Calculated properties

## Ag8Zn (space group I4/mmm)
r²SCAN results
states at the Fermi level: 0.26 per eV per atom

## Ag5AuGa2 (space group Immm)
r²SCAN results
energy of formation: -0.01 eV/atom

## Gd3NiSi2 (space group Pnma)
r²SCAN results
absorption of a small sphere in water (400 to 700 nm): 16 μm²/μm³
absorption of a small sphere in water (700 to 1350 nm): 5.7 μm²/μm³

## MgPd3Al3 (space group R-3m)
r²SCAN results
interband ε2 (0.5 eV): 38
interband ε2 (0.75 eV): 22
interband ε2 (1 eV): 11
interband ε2 (1.25 eV): 9.3
interband ε2 (1.5 eV): 7.9
interband ε2 (2 eV): 3.1

## YbSiN2 (space group P21/c)
r²SCAN results
nearest neighbours (Si–N): 1.71 Å
nearest neighbours (Yb–N): 2.36 Å

## CsAlSnF6 (space group Cm)
r²SCAN results
volume: 17.6 Å³/atom

## Ca3Ni4Si4 (space group I-43m)
r²SCAN results
wavelength (dip in reflectance): 430 nm
reflectance (dip in reflectance): 37 %

## LiTcF5 (space group C2/c)
r²SCAN shifted to the HSE06 gap results
refractive index at long wavelengths: 1.56
electronic permittivity: 2.43
refractive index at 589 nm: 1.58
birefringence at long wavelengths: 0.021
birefringence at 589 nm: 0.014
Abbe number: 37

## Pt2As2O7 (space group Fd-3m)
r²SCAN results
distance to the next valence band: 0.00 eV

## rhombohedral NaAsF6 (space group R-3)
r²SCAN results
shear modulus: 10.4 GPa
Young's modulus: 23.9 GPa
Poisson ratio: 0.16
density: 3.24 g/cm³
hydrostatic bulk modulus: 10.4 GPa
universal anisotropy index: 6.3

## Ag5AsO6 (space group C2/m)
r²SCAN results
unscreened plasma energy of free electrons: 1.41 eV
least unscreened plasma energy over polarisations: 1.25 eV
sunlight absorbed by an opaque piece: 68 %
daylight through a 10 nm film: 75 %
width of hyperbolic range: 0.30 eV
mean interband ε2 from 800 to 2500 nm: 14

## SrLaAl3O7 (space group Cmm2)
r²SCAN results
distance to the next valence band: 0.00 eV

## Ti2TaMo (space group Immm)
r²SCAN results
mean Bader basin volume (Ti): 12.1 Å³
mean Bader basin volume (Ta): 21.0 Å³
mean Bader basin volume (Mo): 21.8 Å³

## BaRhGa4 (space group Pmma)
r²SCAN results
absorption of a small sphere in water (400 to 700 nm): 15 μm²/μm³
absorption of a small sphere in water (700 to 1350 nm): 6.3 μm²/μm³

## EuPd3B (space group Pm-3m)
r²SCAN results
absorption of a small sphere in water (400 to 700 nm): 21 μm²/μm³
absorption of a small sphere in water (700 to 1350 nm): 9.6 μm²/μm³

## La2MgZn3Ge4 (space group P-4m2)
r²SCAN results
shear modulus: 32.5 GPa
Young's modulus: 84.7 GPa
Poisson ratio: 0.30
density: 6.37 g/cm³
hydrostatic bulk modulus: 71.0 GPa
universal anisotropy index: 0.30

## Rb3TlV2Cl9 (space group C2/m)
r²SCAN+U+rVV10 results
sizes of spin moments (with spin-orbit coupling, V): 2.10 μB

## La2Ir3CuGe4 (space group P-4m2)
r²SCAN results
states at the Fermi level per eV per atom of its element (La 5d): 0.63
states at the Fermi level per eV per atom of its element (La 4f): 0.077
states at the Fermi level per eV per atom of its element (Ir 5d): 0.52
states at the Fermi level per eV per atom of its element (Cu 3d): 0.13
states at the Fermi level per eV per atom of its element (Ge 4s): 0.025
states at the Fermi level per eV per atom of its element (Ge 4p): 0.38

## BaLaPd4Sn2 (space group P-6m2)
r²SCAN results
mean Bader basin volume (Ba): 28.6 Å³
mean Bader basin volume (La): 22.4 Å³
mean Bader basin volume (Pd): 23.0 Å³
mean Bader basin volume (Sn): 25.5 Å³

## LiIrAl2 (space group Fm-3m)
r²SCAN results
bulk modulus: 148 GPa

## CsLi2Cl2F (space group Cmcm)
r²SCAN+rVV10 results
distance to the next valence band: 0.00 eV

## NbRhPd2 (space group I4/mmm)
r²SCAN results
mean Bader basin volume (Nb): 12.6 Å³
mean Bader basin volume (Rh): 16.1 Å³
mean Bader basin volume (Pd): 15.7 Å³

## Sr3Sb2 (space group Pnma)
r²SCAN+rVV10 results
nearest neighbours (Sr–Sb): 3.25 Å

## As2Te2Se (space group R-3m)
r²SCAN + spin-orbit coupling results
valence spin splitting: 0.00 meV
valence spin splitting coefficient α: 0.00 eV Å
conduction spin splitting: 0.00 meV
conduction spin splitting coefficient α: 0.00 eV Å